Compound; Case; Theory; Remark; Vertical trap level ET − EV(a-Al2O3) for charge +1 → 0 [eV]; Lattice relaxation energy following the vertical +1 → 0 transition [eV]; Vertical trap level ET − EV(a-Al2O3) for charge 0 → +1 [eV]; Lattice relaxation energy following the vertical 0 → +1 transition [eV]; Mass-weighted displacement ΔQ between charge states +1 and 0 [amu^½ Å]
O vacancy near the amorphous Al2O3/amorphous SiO2 interface; a-SiO2 side, 0.1 Å from interface 2, local coordination 1 Al + 1 Si; hybrid DFT (HSE06); "one site in one model; a metastable level; includes a wider rearrangement of the stack; not converged with the cell's size; this method missed its lab check; includes rebonding"; 4.61; 3.12; -0.21; 1.69; 17.7